According to r²SCAN, CaZr2IrO8 (Cmmm, No. 65) has an Ir–O nearest-neighbor distance of 1.91 Å, a Zr–O nearest-neighbor distance of 2.03 Å and a Ca–O nearest-neighbor distance of 2.19 Å.

According to r²SCAN+rVV10, La8As3NTe4 (R-3m, No. 166) has a La–N nearest-neighbor distance of 2.79 Å, a La–As nearest-neighbor distance of 3.00 Å and a La–Te nearest-neighbor distance of 3.22 Å.